Calculated properties

With DFT-PBEsol, we obtain for orthorhombic InGa₂P₂Sb (Imm2) an atomic volume of 24.4 Å³ per atom.
With r²SCAN+D3(BJ), we obtain for 3R-MoSe2 (R3m) (-0.75% uniaxial strain along [11-20]) an energy relative to the unstrained structure of 0.686 meV atom⁻¹ and a stress along the uniaxial loading direction (positive for tension) of -1.337 GPa.